Crystal, Space group, Case, Theory, Remark, Result
TiNbMnRu, -, "(110)-cut slab, about 9 Å thick, with Ni for the outermost Mn", GGA-PBEsol, -, "near-Fermi-level density of states (DOS, window half-width ≈ 0.2 eV) 0.625 states/eV per atom"
Mg2Zn2Al, -, "(100)-cut slab, about 13 Å thick (on the ordered crystal's own axes), with In for the outermost Mg", HISS, -, "near-Fermi-level density of states (DOS, window half-width ≈ 0.2 eV) 0.337 states/eV per atom"
Ti4MnRh3 (110) surface, "P4/mmm, tetragonal", 10.5 Å film, GGA-PBEsol, -, "near-Fermi-level density of states (DOS, window half-width ≈ 0.2 eV) 0.970 states/eV per atom"
CaLaZn (100) surface, "I4mm, tetragonal", 3.6 Å film, r²SCAN, doubtful, "near-Fermi-level density of states (DOS, window half-width ≈ 0.2 eV) 1.251 states/eV per atom"
NbW3Mo2 (110) surface, "Imma, orthorhombic", 8.1 Å film, optB88-vdW, -, "near-Fermi-level density of states (DOS, window half-width ≈ 0.2 eV) 0.798 states/eV per atom"
Rh3Cu (11-20) surface, "R-3m, rhombohedral", 8.0 Å film, r²SCAN, -, "near-Fermi-level density of states (DOS, window half-width ≈ 0.2 eV) 1.292 states/eV per atom"
Sc5RuAu4 (101) surface, "P4/mmm, tetragonal", 12.9 Å film, HSE, doubtful, "near-Fermi-level density of states (DOS, window half-width ≈ 0.2 eV) 0.550 states/eV per atom"
Hf6CuTe2, -, "(10-10) film, about 13 Å thick (on the ordered crystal's own axes)", rev-vdW-DF2, -, "near-Fermi-level density of states (DOS, window half-width ≈ 0.2 eV) 1.033 states/eV per atom"
Cu5Sn, "Cmmm, orthorhombic", -, vdW-DF3-opt2, -, "near-Fermi-level density of states (DOS, window half-width ≈ 0.2 eV) 0.288 states/eV per atom"
Sr2CoPtO6, "I4/m, tetragonal", -, r²SCAN, doubtful: it relaxed to a cell whose proportions differ from the given one's by over 8%, "near-Fermi-level density of states (DOS, window half-width ≈ 0.2 eV) 0.448 states/eV per atom; degree of spin polarisation around EF -97.57 %; largest local spin magnetic moment μ_spin 2.999 Bohr magnetons"
ordered RuGe0.25Si0.75 (110) surface, "P4/mmm, tetragonal", 6.2 Å film, r²SCAN, -, "near-Fermi-level density of states (DOS, window half-width ≈ 0.2 eV) 0.498 states/eV per atom"
CoIn2, "I4/mcm, tetragonal", -, TASK, -, "near-Fermi-level density of states (DOS, window half-width ≈ 0.2 eV) 0.665 states/eV per atom"
Pd2CuIn, I4/mmm, "(100) surface, 4.1 Å film", GGA-PBEsol, doubtful, "near-Fermi-level density of states (DOS, window half-width ≈ 0.2 eV) 0.400 states/eV per atom"
Au5Ag2Al (100) surface, "Pbam, orthorhombic", 11.2 Å film, r²SCAN, doubtful, "near-Fermi-level density of states (DOS, window half-width ≈ 0.2 eV) 0.255 states/eV per atom"
Nb5Mo, Cmmm, "(010) surface, 20.5 Å film", GGA-PBEsol, -, "near-Fermi-level density of states (DOS, window half-width ≈ 0.2 eV) 1.145 states/eV per atom"
HfPdCu, -, "(110) film, about 7 Å thick, with Zn for the outermost Cu", GGA-PBEsol, -, "near-Fermi-level density of states (DOS, window half-width ≈ 0.2 eV) 0.633 states/eV per atom"